First-principles data

Task: estimate the GGA-PBEsol result for Zn4MgSeTe4 (Imm2, No. 44) (-1.2% axial strain in the [001] direction).
Answer: energy difference ΔE with respect to the unstrained lattice 0.473 meV per atom and σ_uniaxial (tensile > 0) -0.448 GPa

Q: What does DFT-LDA give for WMoInKO8 (P3m1, No. 156)?
A: The calculated band gap is 4.15 eV.

Task: estimate the PET-MAD-S 1.6 (machine-learned potential) result for PtRuW2 (P4/mmm, No. 123) (remark: without LO-TO splitting).
Answer: ω_max(Γ) 219 cm⁻¹

Task: estimate the r2SCAN meta-GGA result for GaIn3N4 (P3m1, No. 156).
Answer: lowest optical-branch frequency at the BZ center (negative for an imaginary mode) 65.80 cm⁻¹, average lattice thermal conductivity at 300 K 56.66 W/(m·K), κ_L perpendicular to c at 300 K 62.09 W/(m·K), κ_L along the c axis at 300 K 45.80 W/(m·K) and average κ_L at 300 K (isotopically pure) 57.60 W/(m·K)

Task: estimate the GGA-PBEsol result for MgSr2Sb2 (Cmc2_1, No. 36).
Answer: bulk modulus B 33 GPa

Q: What does GGA-PBEsol give for W2Nb (Cmcm) (+2.4% biaxial strain in the (100) plane, other dimensions held) (remark: without LO-TO splitting)?
A: The ω_max(Γ) is 235 cm⁻¹.

Task: estimate the r2SCAN meta-GGA result for AsSeF (P21/m) (remark: doubtful: it includes the strain energy of another functional's geometry).
Answer: E_f -1.02 eV/atom

Q: What does PET-OMAD-S (machine-learned potential) give for InNiBi (F-43m) (remark: without LO-TO splitting)?
A: The ω_max(Γ) is 149 cm⁻¹.

Task: estimate the SevenNet-l3i5 (machine-learned potential) result for Ni2AuAgSr2Si4 (C222, No. 21).
Answer: lowest optical-branch frequency at the BZ center (negative for an imaginary mode) 47.66 cm⁻¹

Q: What does GGA-PBEsol give for Rb4Se3S (P3m1, No. 156)?
A: The E_f is -0.91 eV/atom.

Task: estimate the AM05 result for Sc2SbSe (R-3m, No. 166).
Answer: average DOS within approximately ±0.2 eV of the Fermi level 0.484 states/eV per atom and average v_F 4.829 10⁵ m/s

Q: What does GGA-PBEsol give for YGdMg10 (C2/m, No. 12)?
A: The average DOS within approximately ±0.4 eV of the Fermi level is 0.839 states/eV per atom, the spin polarisation in the vicinity of the Fermi level is -26.06 %, the highest Γ-point phonon frequency of the simulation cell is 245.4 cm⁻¹, the largest single-site spin moment (m_max) is 7.315 Bohr magnetons and the E_mix (ref. Mg5Y and Mg5Gd, both Cmmm) is -2.278 meV per atom.

Task: estimate the GGA-PBEsol result for Ti4CN3 (I4/mmm, No. 139).
Answer: elastic stiffness c33 594.6 GPa, elastic stiffness c44 187.6 GPa, VRH Poisson's ratio 0.213, polycrystalline longitudinal sound velocity 10.27 km s⁻¹, S-wave velocity of the polycrystalline material 6.203 km s⁻¹ and θ_D^el 966.2 K

Q: What does GGA-PBEsol give for AlLiCs2F6 (P-3m1, No. 164)?
A: The calculated minimum direct band gap is 7.146 eV.

Task: estimate the HSE06 hybrid DFT result for Zr3HfO8 (I-42m, No. 121) (remark: doubtful: it includes the strain energy of another functional's geometry).
Answer: E_f -3.57 eV/atom

Task: estimate the HSE06 hybrid DFT result for SnAg4Au (C2/m, No. 12).
Answer: average DOS within approximately ±0.2 eV of the Fermi level 0.242 states/eV per atom, modulus of rigidity (Hill average) 29.66 GPa, isotropic Young's modulus in the Voigt–Reuss–Hill (VRH) scheme 80.30 GPa, VRH Poisson's ratio 0.354, polycrystalline longitudinal sound velocity 3.426 km s⁻¹ and S-wave velocity of the polycrystalline material 1.630 km s⁻¹